With HSE06+D3, we obtain for a two-dimensional (2D) nanosheet of WMoS₃Se in Pmc2₁, No. 26 (2-layer-thick film) a cleaving energy of 0.38 J m-2.
With MACE-MPA-0+D3(BJ) (machine-learned potential), we obtain for a sheet of HgNO3I in Pnma (1 layer) a cleaving energy of 0.31 J m-2.
Calculations on a two-dimensional (2D) nanosheet of NbAsSe₅ in P2₁/m, No. 11 (2-layer-thick film) with rVV10 yield a cleaving energy of 0.54 J m-2.
With LDA, we obtain for a two-dimensional (2D) nanosheet of BiTeSe₄ in P-1, No. 2 (2-layer-thick film) (remark: doubtful: the cells may differ in a second way, such as a distortion that only some of them made, so their differences needn't come from the stated change) a cleaving energy of 0.34 J m-2.
With HSE06+D3, we obtain for a two-dimensional (2D) nanosheet of HfZrSe₃Te in C2/m, No. 12 (1-layer) a cleaving energy of 0.24 J m-2.
Calculations on a two-dimensional (2D) nanosheet of WMoS₂Se₂ in C2/m, No. 12 (3-layer-thick film) with r²SCAN+D3(BJ) yield a cleaving energy of 0.46 J m-2.
Calculations on a two-dimensional (2D) nanosheet of SnZnS₂ in Cm, No. 8 (2-layer-thick film) with rVV10 yield a cleaving energy of 0.50 J m-2.
With r²SCAN+rVV10, we obtain for a two-dimensional (2D) nanosheet of 1T-Ta₂CS₂ (1-layer) a cleaving energy of 0.38 J m-2.
Calculations on a sheet of MoSSe in R3m (2 layers) with r²SCAN+D3(BJ)+SOC yield a cleaving energy of 0.47 J m-2.
With HSE06+D3, we obtain for a sheet of InGaSTe in R3m (1 layer) a cleaving energy of 0.20 J m-2.
Calculations on a two-dimensional (2D) nanosheet of Ga₄Se₃S in Cm, No. 8 (1-layer) with r²SCAN+D3(BJ) yield a cleaving energy of 0.26 J m-2.
Calculations on a sheet of Hf2S3Te in Pm (2 layers) with HSE06+D3 yield a cleaving energy of 0.24 J m-2.
With r²SCAN+D3(BJ), we obtain for a sheet of Pd5BiSe2 in I4/mmm (2 layers) a cleaving energy of 0.70 J m-2.
With HSE06+D3, we obtain for a two-dimensional (2D) nanosheet of Sn₂SSe₃ in Cm, No. 8 (1-layer) a cleaving energy of 0.21 J m-2.
Calculations on a two-dimensional (2D) nanosheet of LaOAt in P4/nmm, No. 129 (1-layer) with PET-MAD-S 1.6+D3(BJ) (machine-learned potential) yield a cleaving energy of 0.34 J m-2.
With rVV10, we obtain for a two-dimensional (2D) nanosheet of ScCl in R-3m, No. 166 (1-layer) a cleaving energy of 0.30 J m-2.
With r²SCAN+D3(BJ), we obtain for a sheet of Mg2NiBr6 in C2/m (1 layer) a cleaving energy of 0.21 J m-2.
With r²SCAN+D3(BJ), we obtain for a sheet of Ti2PS2 in R-3m (3 layers) a cleaving energy of 0.52 J m-2.
Calculations on a two-dimensional (2D) nanosheet of Hf₂TiS₅Se in Cm, No. 8 (3-layer-thick film) with r²SCAN+D3(BJ) yield a cleaving energy of 0.39 J m-2.
With rVV10, we obtain for a two-dimensional (2D) nanosheet of Ta₇Se₁₂ in C2/m, No. 12 (1-layer) a cleaving energy of 0.49 J m-2.
Calculations on a two-dimensional (2D) nanosheet of MnAs₂F₁₂ in P-1, No. 2 (1-layer) with LDA+U yield a cleaving energy of 0.32 J m-2.
Calculations on a two-dimensional (2D) nanosheet of SbSe₂ in P-3m1, No. 164 (5-layer-thick film) with r²SCAN+rVV10 yield a cleaving energy of 0.33 J m-2.
With HSE06+D3, we obtain for a two-dimensional (2D) nanosheet of RhTeBr in P2₁/m, No. 11 (2-layer-thick film) a cleaving energy of 0.27 J m-2.
With rVV10, we obtain for a two-dimensional (2D) nanosheet of Hf₅S₈Se₂ in C2/m, No. 12 (1-layer) a cleaving energy of 0.37 J m-2.